Calculated properties

Within HSE06, the complex formed by a nitrogen antisite on the boron site and an interstitial hydrogen atom (N_B–Hᵢ) in hexagonal BN (at the measured lattice, charge -2, spin 1/2, about C1 symmetry, nucleus: N with 3 B at 1.42 to 1.53 Å, 2.49 Å from the atom with the most spin) is found to have a principal component of A(¹⁴N) with the smallest absolute value of 5.92 MHz, a principal component of A(¹⁴N) with the second-largest magnitude of 5.96 MHz, a ¹⁴N hyperfine A-tensor eigenvalue with the largest absolute value of 9.23 MHz and a core spin-polarisation contribution to the ¹⁴N Fermi contact term of -0.76 MHz.

A substitutional bismuth impurity at the silicon site (BiSi) in sinoite (Si₂N₂O) (charge 0, spin 1/2, about C1 symmetry, nucleus: N with 2 Si at 1.69 to 1.70 Å and 1 Bi at 2.12 Å, 3.46 Å from the atom with the most spin) was studied in HSE06, where its principal component of A(¹⁴N) with the smallest absolute value equals 18.8 MHz, its principal component of A(¹⁴N) with the second-largest magnitude equals 18.9 MHz, its ¹⁴N hyperfine A-tensor eigenvalue with the largest absolute value equals 29.9 MHz and its core spin-polarisation contribution to the ¹⁴N Fermi contact term equals -3.12 MHz.